Calculated properties

Al (space group Fm-3m), F-H complex (off-center substitutional F at the Al site, interstitial H), 108-site supercell, F–H distance 2.19 Å, 2 shared host neighbors, F coordinated by 3 Al and H by 4 Al by r²SCAN -> minimum H-Al distance 1.81 Å